According to r²SCAN, a (11$\bar{2}$0) slab of MoY$_{6}$O$_{12}$ [R$\bar{3}$, No. 148] (top layer Y, then O) has a surface energy σ of 1.28 J/m².
According to HSE, S replacing F in SnYF$_{7}$ [P2$_{1}$/c, No. 14] (on the 4e position, fractional coordinates 0.02, 0.74, 0.95) (remark: further charges may be stable) has an acceptor ionization energy (0/-) of 4.99 eV and a charge-state transition level (0/-) under the CBM of 2.68 eV.
According to r²SCAN, one germanium and one silicon atom with their lattice sites swapped in Ni$_{4}$GeSi$_{3}$ [P2$_{1}$/m, No. 11] (charge: 0) has an E$_{f}$ (close antisite pair) of -0.03 eV.
At the r²SCAN level, CoDyC [P4$_{2}$/mmc, No. 131] shows a cell volume per atom of 15.1 Å³/atom.
At the r2SCAN with HSE06 band edges level, Cu vacancy in Cu3P4S3Br3 [Pnma] (site 8d at 0.18 0.02 0.47, in equilibrium with the phases into which the crystal would decompose) (remark: further charges may be stable) shows a midgap formation energy of -0.14 eV.
At the r2SCAN with HSE06 band edges level, an interstitial H atom in AlScLa$_{2}$O$_{6}$ [P2$_{1}$/c, No. 14] (in the growth regime where the defect forms most readily) shows a midgap formation energy of 1.79 eV.
According to r²SCAN, a (0001) slab of Zn$_{2}$CaAs$_{2}$ [P$\bar{3}$m1, No. 164] (top layer Zn, then As) has a mean in-plane tensile surface stress of 0.5 N/m.
According to r²SCAN, a (0001) slab of Cu$_{2}$ScLaSi$_{2}$ [P$\bar{3}$m1, No. 164] (top layer half a layer of La, then Si) has a work function Φ of 2.05 eV.
According to r²SCAN, vanadium diffusing interstitially in indium phosphide (InP) (doubly positive, unpaired electrons: 3) has a three-dimensional migration energy of 1.02 eV.
According to r²SCAN, Te replacing As adjacent to Be replacing Ga in CuAu-type GaInAs$_{2}$ (ordered alloy) has a binding energy of the complex (positive = bound) for Be$_\text{Ga}$ (q = -1) + Te$_\text{As}$ (q = +1) → (Be$_\text{Ga}$-Te$_\text{As}$) (q = 0) of 0.42 eV.
According to r2SCAN with HSE06 band edges, an O self-interstitial in SnCa$_{6}$O$_{8}$ [Fm$\bar{3}$m, No. 225] has a photoluminescence linewidth at 300 K for recombination of a valence-band hole with the defect in charge state -1 of 0.86 eV.
At the r2SCAN with HSE06 band edges level, an interstitial H atom in Li$_{4}$SeO$_{5}$ [C2/c, No. 15] shows an E$_{ZPL}$ (hole capture, initial charge 0) of 3.16 eV, a lattice relaxation energy for hole capture by the 0 charge state of 1.70 eV, an average vibrational quantum for hole capture by a center of charge 0 of 70 meV, a Huang–Rhys factor S (lower bound, hole capture, q = 0) of 24.1, a crossing-point barrier for nonradiative multiphonon hole capture by the center in charge state 0 of 0.32 eV and an emission peak energy for radiative hole capture in charge state 0 of 1.47 eV.